1. ordered Sr2Ir2GaSi0.5Ge0.5 in I4mm: vdW-DF-cx atomic volume 22 Å^3/atom
2. TiTa2Ru5Al2 in P4/mmm, Fe_{Ru} (next to 8 Al), x_Fe = 4%: HSE06 D(E) averaged from about 0.4 eV below to about 0.4 eV above EF 0.185 states/eV per atom
3. Sc2NO in C2/c, (001) surface, film thickness 4.4 Å: PBEsol work function Φ 2.2 eV
4. AgBi2O3F in P21/m, Ca substituting for Ag, 1 in 4: LDA (remark: doubtful: it includes the strain energy of another functional's geometry) substitution energy E_sub -4.3 eV
5. Zr2Ti2VN5 in I4mm, neutral vanadium-on-zirconium antisite (site 1 of 2), 50-atom simulation cell, with respect to the elemental phases: MACE-MPA-0 (machine-learned potential) formation energy 1.2 eV
6. Mg3YCu8 in Cm, neutral V_{Cu} (site 4 of 4), 36-atom simulation cell, with respect to the elemental phases: PET-OMAD-S (machine-learned potential) formation energy 1.3 eV
7. HfZrCN in P3m1, neutral N vacancy (next to 6 Zr), 32-atom cell, from the pure elements: PBEsol formation energy 2.8 eV
8. MgSc3Pd2, slab model of the (110) surface, thickness ~12 Å, Cd replacing the outermost Mg atoms: HSE06 work function Φ 3.5 eV
9. Au4GaSnSb2 in I4/mmm, (100) surface, film thickness 5.6 Å: LDA (remark: doubtful: it includes the strain energy of another functional's geometry) surface energy σ 0.7 J m⁻²
10. PbCdSTe in R3m, (11-20) surface, film thickness 6.3 Å: HSE06@PBE calculated lowest direct band-gap energy E_dir 2.660 eV
11. MnTi3C2As2 in P3m1, N_{C} (next to 3 Mn and 3 Ti), 1 in every 8 substituted: PBEsol D(E) averaged from about 0.4 eV below to about 0.4 eV above EF 0.436 states/eV per atom, spin polarization near EF 2.35 %, net spin magnetisation per cell 5.964 μ_B, maximum local spin moment 1.660 μ_B
12. Pb4SnSe5 in Immm, (100) surface, film thickness 4.3 Å: GAM conduction band minimum below the vacuum level 3.2 eV
13. Cs2KI3 in P-3m1, (10-10) surface, film thickness 13.6 Å: PBEsol calculated band gap 3.1 eV
14. SrSn2Se3 in P-3m1, neutral Sr_{i}, 24-atom simulation cell, with respect to the elemental phases: HSE06 (remark: doubtful: it includes the strain energy of another functional's geometry) formation energy -1.0 eV
15. Ag2FeSnSe4 in Pmn21, Pb substituting for Sn, 1 in 4: HSE06 substitution energy E_sub 0.8 eV
16. TaW2MoSe8 in Cm, neutral V_{W} (site 2 of 2), 24-atom simulation cell, with respect to the elemental phases: r²SCAN+D3(BJ) formation energy 3.6 eV
17. ordered BaMg1.5Zn0.5 in R-3m, neutral O_{i}, 24-atom simulation cell, with respect to the elemental phases: MACE-MPA-0 (machine-learned potential) formation energy -4.7 eV
18. ordered Zr0.5Ti1.5Ge in I4mm, (100) surface, film thickness 7.4 Å: PBEsol D(E) averaged from about 0.2 eV below to about 0.2 eV above EF 1.443 states/eV per atom
19. Mg5Si3 in I4/mcm, Zn substituting for Mg (5-fold site), 1 in 40: LDA (remark: doubtful: it includes the strain energy of another functional's geometry) substitution energy E_sub 0.3 eV
20. RhCu3 in I4/mmm, Ag_{Cu} (site 1 of 2), 1 in every 24 substituted: SG4 D(E) averaged from about 0.4 eV below to about 0.4 eV above EF 0.898 states/eV per atom
21. ordered SnS1.5Se0.5 in C2/m, 2D sheet, 2L: HSE06+D3 average nearest-neighbor distance 2.579 Å, thickness d from the bottommost to the topmost atom 9.513 Å, avg. interlayer spacing 6.246 Å
22. AgNCO in P21/m, Pd_{Ag}, 1 in every 8 substituted: HSE06 calculated ε(lowest unoccupied) − ε(highest occupied) 2.097 eV, net spin magnetisation per cell 1 μ_B, maximum local spin moment 0.602 μ_B
23. Au7Al5 in C2/m: r²SCAN unit-cell edge length a 13.46 Å, lattice constant b 3.297 Å, c lattice constant 10.55 Å
24. ordered Cd0.5Hg0.5S0.25Te0.75 in P1, neutral V_{Hg} (next to 2 S and 2 Te), 32-atom supercell: HSE06 calculated largest spacing between adjacent energy levels near the Fermi level 0.810 eV, calculated ε(lowest unoccupied) − ε(highest occupied) 0.000 eV